{"formula": "V at an Mo site in a-MoN", "case": "mean over sites", "xc": "RPBE on r2SCAN geometries", "remark": "not checked against measurements; a learned potential made the glass; sites were chosen for an easy hop of the host's atom", "migration barrier into a neighboring Mo vacancy [eV]": 1.02}